* orthorhombic Ba2SiO4, Sr-for-Ba substitution (Sr(Ba)) (7-fold site), 1 in 8: GGA-PBEsol theoretical widest gap near the Fermi level 4.894 eV, theoretical gap between filled and empty levels 4.894 eV
* CaRh2Ge2 (space group No. 129), neutral missing Rh atom (V(Rh)) (5-fold site), 30-atom cell, from the pure elements: GGA-PBEsol formation energy 1.29 eV
* ZnO, Pt-for-Zn substitution (Pt(Zn)), 1 in 18: N12 net spin moment of the cell 2 μB, largest spin moment on one atom 1.152 μB
* Co2Ni2InSb (space group No. 187), (11-20) slab, 6.4 Å film: r²SCAN (remark: not the ground state) surface energy 1.10 J/m2
* NbNiGe (space group No. 139), (001) slab, 19.3 Å film: HSEsol (remark: doubtful: it includes the strain energy of another functional's geometry) surface energy 2.22 J/m2
* Sr2OsH6 (space group No. 225), Mg-for-Sr substitution (Mg(Sr)), 1 in 8: HSE theoretical widest gap near the Fermi level 3.730 eV, theoretical gap between filled and empty levels 3.730 eV
* Ba2ZnIn (space group No. 225), (110) slab, 14.5 Å film: GGA-PBEsol work function 2.68 eV
* K3Na3Nb8P5O35 (space group R32), N substituting for O (site 6 of 7), 1 in 35: r²SCAN substitution energy 2.97 eV
* NbW3S8 (space group No. 6): rVV10 formation energy -0.97 eV/atom
* B19 WIr, (110) slab, 8.2 Å film: GGA-PBEsol work function 4.63 eV
* Nb3MnSe6 (space group No. 182), Ti-for-Nb substitution (Ti(Nb)) (site 2 of 2), 1 in 12: HSE density of states within about 0.4 eV of the Fermi level 0.290 states/eV per atom, net spin moment of the cell 15.87 μB, largest spin moment on one atom 4.304 μB
* WPt5 (space group No. 65), neutral missing Pt atom (V(Pt)) (site 2 of 3), 36-atom cell, Pt-rich: MS0 (remark: doubtful: it includes the strain energy of another functional's geometry) formation energy 1.52 eV